r²SCAN predicts that a (111)-oriented surface of V2RuB2 in Cmmm has an E_surf of 3.14 J/m².
r²SCAN predicts that a (30-31)-oriented surface of LaVGe3 in P63/mmc has an E_surf of 1.28 J/m².
r²SCAN predicts that a (11-20)-oriented surface of MgTa2N3 in P63/mcm has an E_surf of 2.38 J/m².
r2SCAN+D4 gives a (-111)-oriented surface of phosphorus pentasulfide (P4S10) in P-1 an E_surf of 0.10 J/m².